Simulation summary

Formula; System; Method; Remark; Result
a-SiO2 (4.1 F/nm²); "etch step (*O)SiF3 + CHF3(g) → *OCHF2 + SiF4(g) (CHF3 breaking the last Si-O back bond; once the site has reacted with 2 HF), at the Si that starts bonded to F at 1.56, F at 1.57, F at 1.57 and O at 1.60 Å, whose 1.60 Å bond breaks, 1.45 nm² cell"; r2SCAN+rVV10; "one edge is a state of the slab's back; one patch of a glass that a learned potential made; one site of one small amorphous model; the surface is metastable, as it has a lower form"; "E_HOMO − E_vac of the slab before reaction -8.70 eV; slab LUMO energy vs. vacuum before the reaction step -2.14 eV; vacuum-aligned highest occupied level of the product slab, free of gaseous products -8.53 eV"
Si(110), with one H on each top Si atom; etch step (*Si)(*SiH)2Si(NH2) + HF(g) → (*Si)(*SiH)SiF(NH2) + *SiH2 (HF breaking the Si-Si chain bond), 1.25 nm² cell; r2SCAN+rVV10; its k-points omit Γ, so the gap may be too wide; "E_HOMO − E_vac of the slab before reaction -5.25 eV; slab LUMO energy vs. vacuum before the reaction step -3.18 eV"
Ge(100)-(2×1), with one H on each dimer atom; "etch step (*Ge)GeI3 → *GeI + GeI2(g) (GeI2 leaving; once the site has reacted with 2 HI), 1.28 nm² cell"; r2SCAN+rVV10; its k-points omit Γ, so the gap may be too wide; "E_HOMO − E_vac of the slab before reaction -5.44 eV; slab LUMO energy vs. vacuum before the reaction step -4.32 eV"
AlN(0001), with three F for every four top Al atoms; etch step *AlF + HF(g) → *AlF-F + H (on 1 N) (HF splitting its H-F bond), at a site with one Al that starts bonded to F at 1.67, N at 1.91, N at 1.93 and N at 1.93 Å, 1.00 nm² cell; r2SCAN+rVV10; "one edge is a state of the slab's back; the polar slab has an unscreened field"; "E_HOMO − E_vac of the slab before reaction -8.38 eV; slab LUMO energy vs. vacuum before the reaction step -4.91 eV"
hydroxylated α-Al2O3 (0001) with a bridging OH density of 15.3 nm⁻²; "reaction O-Si(OEt)3* + H2O → O-Si(OH)(OEt)2* + EtOH (co-reactant's ligand exchange; following O-H* + Si(OEt)4 → O-Si(OEt)3* + EtOH; the grafted Si is bonded to one O of the surface), 1.37 nm² cell"; r2SCAN+rVV10; -; "vacuum-aligned highest occupied eigenvalue of the slab in the final state without any gas-phase product -5.56 eV; vacuum-aligned lowest empty level of the slab after reaction and purge of any gaseous product -0.55 eV; post-step minus pre-step surface dipole moment per cell (outward positive, any released gas excluded) -0.20 e Å"
β-Si3N4(0001) with 6.0 NH2 and 6.0 NH per nm²; etch step (*N)2(*NH)Si(OH) + H2O(g) + H2O(g) → (*N)(*NH)Si(OH)2 + *NH + H2O(g) (H2O breaking the Si-N back bond (to *N), with a second H2O as the proton's relay), 1.50 nm² cell; r2SCAN+rVV10; -; "E_HOMO − E_vac of the slab before reaction -4.49 eV; slab LUMO energy vs. vacuum before the reaction step -0.58 eV; vacuum-aligned highest occupied level of the product slab, free of gaseous products -4.24 eV; lowest unoccupied eigenvalue of the reacted slab, referenced to the vacuum level, with no gas-phase products present -0.56 eV"
otherwise clean Si(001)-2×1, with its top layer of Ge; "reaction SbH* → Sb* + H* (decomposition of an adsorbed fragment; the group's H moves to a surface Ge atom that is two bonds from its site) bridging the two atoms of one dimer (Ge and Ge), 2.36 nm² cell"; r2SCAN+rVV10; its k-points omit Γ, so the gap may be too wide; "E_HOMO − E_vac of the slab before the reaction step -5.08 eV; energy of the slab's lowest unoccupied state relative to the vacuum level before reaction -4.38 eV"
monoclinic HfO2(001) bearing 7.6 bridging OH per nm² (hydroxylated); "reaction O-H* + (O)2Zr(NMe2)2* → (O)3Zr(NMe2)* + HNMe2 (later ligand exchange; following O-H* + Zr(NMe2)4 → O-Zr(NMe2)3* + HNMe2 and then O-H* + O-Zr(NMe2)3* → (O)2Zr(NMe2)2* + HNMe2; the grafted Zr is bonded to three O of the surface), 1.06 nm² cell"; r2SCAN+rVV10; may be largely strain; "vacuum-aligned highest occupied eigenvalue of the slab in the final state without any gas-phase product -5.22 eV; vacuum-aligned lowest empty level of the slab after reaction and purge of any gaseous product -2.29 eV; post-step minus pre-step surface dipole moment per cell (outward positive, any released gas excluded) -0.41 e Å"